First-principles data

formula & symmetry & system & functional & remark & result \\
\hline
Nb on free-standing graphene with a quadruple vacancy formed by removing one C and its three nearest neighbours & - & - & rev-vdW-DF2 on r2SCAN+rVV10 geometries & the same calculation in r2SCAN+rVV10 missed its lab check & binding energy (at its deepest site, against the free atom, positive if bound) 6.23 eV; energy relative to an adatom on the pristine sheet (at its deepest site) -4.76 eV \\
one Au atom on free-standing monolayer 1H-MoSe2 with O in place of one Se of the upper face & - & - & rev-vdW-DF2 on r2SCAN+rVV10 geometries & the same calculation in r2SCAN+rVV10 missed its lab check & binding energy (at its deepest site, against the free atom, positive if bound) 0.90 eV; energy relative to the free atom (at the transition state for passing through) 2.74 eV; energy relative to an adatom on the pristine sheet (at its deepest site) 0.04 eV; energy relative to an adatom on the pristine sheet (at the transition state for passing through) 3.68 eV \\
one Ga atom on free-standing monolayer 1H-TaS2 with two S vacancies, one in each face and as close as they can be & - & - & RPBE on rev-vdW-DF2 geometries & the same calculation in r2SCAN+rVV10 missed its lab check & binding energy (at its deepest site, against the free atom, positive if bound) 2.31 eV; energy relative to the free atom (at the transition state for passing through) -0.76 eV; energy relative to an adatom on the pristine sheet (at its deepest site) 0.37 eV; energy relative to an adatom on the pristine sheet (at the transition state for passing through) 1.91 eV \\
Zn adatom on pristine freestanding monolayer h-BN & - & - & RPBE on r2SCAN+rVV10 geometries & the same calculation in r2SCAN+rVV10 missed its lab check & binding energy (at its deepest site, against the free atom, positive if bound) -0.10 eV; energy relative to the free atom (at the transition state for passing through) 8.18 eV \\
aluminum & #225 & Ta_Al + O_i defect complex, 108-site supercell, 4.31 Å apart, sharing 1 host neighbour, O beside 4 Al & RPBE on rescaled r2SCAN geometries & not checked against measurements; takes r2SCAN's k-mesh correction, which is too large for this functional; the interaction reaches far, so further shells and periodic images may matter & binding energy (positive if they attract) 0.110 eV \\
one Mo atom on free-standing monolayer 1H-MoS2 with a 21.8° tilt boundary of pentagons and heptagons, with S-S bonds & - & - & HSE06+rVV10 on r2SCAN+rVV10 geometries & the same calculation in r2SCAN+rVV10 missed its lab check & binding energy (at its deepest site, against the free atom, positive if bound) 7.77 eV; energy relative to an adatom on the pristine sheet (at its deepest site) -6.56 eV \\
copper & #225 & Ru_Cu + H_i defect complex, 108-site supercell & r2SCAN meta-GGA & not checked against measurements & binding energy (of the most stable configuration found, positive if they attract) 0.311 eV \\
single Ir adatom on suspended graphene with a tetravacancy made by removing one C atom and its three neighbours, each of its 6 edge atoms terminated by one H & - & - & rev-vdW-DF2 on r2SCAN+rVV10 geometries & the same calculation in r2SCAN+rVV10 missed its lab check; a lower state that displaces an atom of the sheet isn't counted & binding energy (at its deepest site, against the free atom, positive if bound) 3.51 eV; energy relative to an adatom on the pristine sheet (at its deepest site) -2.01 eV \\
single ruthenium atom on free-standing graphene with a C monovacancy under a 6% biaxial tensile strain & - & - & HSE06+rVV10 on r2SCAN+rVV10 geometries & the same calculation in r2SCAN+rVV10 missed its lab check & binding energy (at its deepest site, against the free atom, positive if bound) 9.30 eV; energy relative to the free atom (at the transition state for passing through) -7.88 eV; energy relative to an adatom on the pristine sheet (at its deepest site) -7.17 eV; energy relative to an adatom on the pristine sheet (at the transition state for passing through) -5.74 eV \\
single Ru adatom on free-standing pristine monolayer 1H-MoS2 under 4% biaxial tensile strain & - & - & r2SCAN+rVV10 & this method missed its lab check & binding energy (at its deepest site, against the free atom, positive if bound) 3.20 eV; energy relative to the free atom (at the transition state for passing through) -1.93 eV; energy relative to bulk Ru (at its deepest site) 3.47 eV; energy relative to bulk Ru (at the transition state for passing through) 4.74 eV \\
Rh & Fm-3m & C-C pair (interstitial C), 108-site supercell, 4.07 Å apart, sharing 1 host neighbour, each C beside 6 Rh & PBEsol on rescaled r2SCAN geometries & not checked against measurements & binding energy (positive if they attract) -0.334 eV \\
single lead adatom on suspended monolayer WS2 (1H polytype) without defects & - & - & rev-vdW-DF2 on r2SCAN+rVV10 geometries & the same calculation in r2SCAN+rVV10 missed its lab check & binding energy (at its deepest site, against the free atom, positive if bound) 0.99 eV; energy relative to the free atom (at the transition state for passing through) 7.12 eV \\
one Ag atom adsorbed on 6% biaxially tensile-strained free-standing pristine graphene & - & - & RPBE on r2SCAN+rVV10 geometries & the same calculation in r2SCAN+rVV10 missed its lab check & binding energy (at its deepest site, against the free atom, positive if bound) -0.24 eV; energy relative to the free atom (at the transition state for passing through) 9.33 eV \\
one K atom on free-standing graphene with a Stone-Wales defect & - & - & r2SCAN+rVV10 & this method missed its lab check & binding energy (at its deepest site, against the free atom, positive if bound) 1.84 eV; energy relative to the free atom (at the transition state for passing through) 10.01 eV; energy relative to bulk K (at its deepest site) -0.92 eV; energy relative to bulk K (at the transition state for passing through) 10.93 eV; energy relative to an adatom on the pristine sheet (at its deepest site) -0.39 eV; energy relative to an adatom on the pristine sheet (at the transition state for passing through) 11.47 eV \\
isolated Cu atom on defective free-standing ML 1H-WS2 (one V_S, upper S sublayer) & - & - & rev-vdW-DF2 on r2SCAN+rVV10 geometries & the same calculation in r2SCAN+rVV10 missed its lab check & binding energy (at its deepest site, against the free atom, positive if bound) 2.68 eV; energy relative to the free atom (at the transition state for passing through) 2.94 eV; energy relative to an adatom on the pristine sheet (at its deepest site) -1.57 eV; energy relative to an adatom on the pristine sheet (at the transition state for passing through) 4.05 eV \\
single copper adatom on suspended monolayer PtS2 (1T polytype) without defects & - & - & r2SCAN+rVV10 & this method missed its lab check & binding energy (at its deepest site, against the free atom, positive if bound) 2.25 eV; energy relative to the free atom (at the transition state for passing through) -0.06 eV; energy relative to bulk Cu (at its deepest site) 1.89 eV; energy relative to bulk Cu (at the transition state for passing through) 4.08 eV \\
one Ti atom on free-standing monolayer 1H-MoS2 with Nb in place of one Mo & - & - & r2SCAN+rVV10 & this method missed its lab check & binding energy (at its deepest site, against the free atom, positive if bound) 4.09 eV; energy relative to the free atom (at the transition state for passing through) -0.69 eV; energy relative to bulk Ti (at its deepest site) 0.79 eV; energy relative to bulk Ti (at the transition state for passing through) 4.18 eV; energy relative to an adatom on the pristine sheet (at its deepest site) -1.65 eV; energy relative to an adatom on the pristine sheet (at the transition state for passing through) 1.75 eV \\
one Na atom on a free-standing octahedral (1T) TiS2 monolayer missing one S atom from its upper face & - & - & HSE06+rVV10 on r2SCAN+rVV10 geometries & the same calculation in r2SCAN+rVV10 missed its lab check & binding energy (at its deepest site, against the free atom, positive if bound) 2.98 eV; energy relative to the free atom (at the transition state for passing through) 0.96 eV; energy relative to an adatom on the pristine sheet (at its deepest site) -0.20 eV; energy relative to an adatom on the pristine sheet (at the transition state for passing through) 3.74 eV \\
single Pd atom on free-standing graphene with a mono-H-terminated divacancy (4 rim atoms, one H each) & - & - & HSE06+rVV10 on r2SCAN+rVV10 geometries & the same calculation in r2SCAN+rVV10 missed its lab check & binding energy (at its deepest site, against the free atom, positive if bound) 1.46 eV; energy relative to the free atom (at the transition state for passing through) 0.00 eV; energy relative to an adatom on the pristine sheet (at its deepest site) -0.27 eV; energy relative to an adatom on the pristine sheet (at the transition state for passing through) 1.19 eV \\
one Ru atom on a free-standing octahedral (1T) PtS2 monolayer missing one S atom from the upper face and a nearest S atom from the lower face & - & - & r2SCAN+rVV10 & this method missed its lab check; the empty opening is metastable; a lower state that displaces an atom of the sheet isn't counted & binding energy (at its deepest site, against the free atom, positive if bound) 4.98 eV; energy relative to bulk Ru (at its deepest site) 1.70 eV; energy relative to an adatom on the pristine sheet (at its deepest site) -1.77 eV \\
single ruthenium adatom on suspended monolayer WS2 (1H polytype) without defects & - & - & HSE06+rVV10 on r2SCAN+rVV10 geometries & the same calculation in r2SCAN+rVV10 missed its lab check & binding energy (at its deepest site, against the free atom, positive if bound) 2.23 eV; energy relative to the free atom (at the transition state for passing through) 1.78 eV \\
one tungsten atom on free-standing monolayer 1H-MoS2 with one molybdenum vacancy & - & - & RPBE on r2SCAN+rVV10 geometries & the same calculation in r2SCAN+rVV10 missed its lab check & binding energy (at its deepest site, against the free atom, positive if bound) 14.47 eV; energy relative to an adatom on the pristine sheet (at its deepest site) -13.16 eV \\
one Mn atom adsorbed on 4% biaxially tensile-strained free-standing pristine monolayer h-BN & - & - & HSE06+rVV10 on r2SCAN+rVV10 geometries & the same calculation in r2SCAN+rVV10 missed its lab check & binding energy (at its deepest site, against the free atom, positive if bound) 0.17 eV; energy relative to the free atom (at the transition state for passing through) 5.35 eV \\
one rhenium atom on free-standing monolayer 1H-MoS2 with a vacancy of one molybdenum and all its six sulfur neighbours & - & - & rev-vdW-DF2 on r2SCAN+rVV10 geometries & the same calculation in r2SCAN+rVV10 missed its lab check; includes a lasting relaxation of the sheet; the empty opening is metastable; a second code binds it more weakly; a lower state that displaces an atom of the sheet isn't counted & binding energy (at its deepest site, against the free atom, positive if bound) 8.22 eV \\
isolated Ni atom on defective free-standing ML 1H-MoSe2 (one V_Se, upper Se sublayer) & - & - & rev-vdW-DF2 on r2SCAN+rVV10 geometries & the same calculation in r2SCAN+rVV10 missed its lab check & binding energy (at its deepest site, against the free atom, positive if bound) 4.47 eV; energy relative to the free atom (at the transition state for passing through) -1.83 eV; energy relative to an adatom on the pristine sheet (at its deepest site) -1.46 eV; energy relative to an adatom on the pristine sheet (at the transition state for passing through) 1.17 eV \\
one In atom on free-standing monolayer 1H-MoS2 with two neighbouring empty S columns & - & - & r2SCAN+rVV10 & this method missed its lab check & binding energy (at its deepest site, against the free atom, positive if bound) 2.86 eV; energy relative to the free atom (at the transition state for passing through) -0.06 eV; energy relative to bulk In (at its deepest site) -0.22 eV; energy relative to bulk In (at the transition state for passing through) 2.59 eV; energy relative to an adatom on the pristine sheet (at its deepest site) -1.46 eV; energy relative to an adatom on the pristine sheet (at the transition state for passing through) 1.34 eV \\
single Hf atom adsorbed on unsupported monolayer h-BN with an O-substituted B vacancy (3 rim sites occupied by O) & - & - & HSE06+rVV10 on r2SCAN+rVV10 geometries & the same calculation in r2SCAN+rVV10 missed its lab check & binding energy (at its deepest site, against the free atom, positive if bound) 1.82 eV; energy relative to the free atom (at the transition state for passing through) 0.36 eV; energy relative to an adatom on the pristine sheet (at its deepest site) -1.04 eV; energy relative to an adatom on the pristine sheet (at the transition state for passing through) 1.14 eV \\
single tantalum adatom on suspended monolayer HfSe2 (1T polytype) without defects & - & - & rev-vdW-DF2 on r2SCAN+rVV10 geometries & the same calculation in r2SCAN+rVV10 missed its lab check; may not be converged & binding energy (at its deepest site, against the free atom, positive if bound) 5.20 eV; energy relative to the free atom (at the transition state for passing through) -3.90 eV \\
one Ga atom on free-standing pristine monolayer 1H-WSe2 & - & - & HSE06+rVV10 on r2SCAN+rVV10 geometries & the same calculation in r2SCAN+rVV10 missed its lab check & binding energy (at its deepest site, against the free atom, positive if bound) 0.90 eV; energy relative to the free atom (at the transition state for passing through) 2.52 eV \\
one In atom on free-standing monolayer 1H-WSe2 with one W vacancy & - & - & rev-vdW-DF2 on r2SCAN+rVV10 geometries & the same calculation in r2SCAN+rVV10 missed its lab check & binding energy (at its deepest site, against the free atom, positive if bound) 3.49 eV; energy relative to the free atom (at the transition state for passing through) -2.14 eV; energy relative to an adatom on the pristine sheet (at its deepest site) -2.78 eV; energy relative to an adatom on the pristine sheet (at the transition state for passing through) -1.43 eV \\
one Zn atom on free-standing graphene with a divacancy whose 4 rim atoms are replaced by O & - & - & r2SCAN+rVV10 & this method missed its lab check & binding energy (at its deepest site, against the free atom, positive if bound) 0.15 eV; energy relative to the free atom (at the transition state for passing through) 2.38 eV; energy relative to bulk Zn (at its deepest site) 1.53 eV; energy relative to bulk Zn (at the transition state for passing through) 4.06 eV; energy relative to an adatom on the pristine sheet (at its deepest site) -0.01 eV; energy relative to an adatom on the pristine sheet (at the transition state for passing through) 2.52 eV \\
isolated Pd atom on substrate-free 1H-MoTe2 single layer with a through-thickness Te divacancy, one Te atom missing from each face at the same lateral site & - & - & r2SCAN+rVV10 & this method missed its lab check & binding energy (at its deepest site, against the free atom, positive if bound) 4.27 eV; energy relative to the free atom (at the transition state for passing through) -3.16 eV; energy relative to bulk Pd (at its deepest site) 0.17 eV; energy relative to bulk Pd (at the transition state for passing through) 1.28 eV; energy relative to an adatom on the pristine sheet (at its deepest site) -1.39 eV; energy relative to an adatom on the pristine sheet (at the transition state for passing through) -0.28 eV \\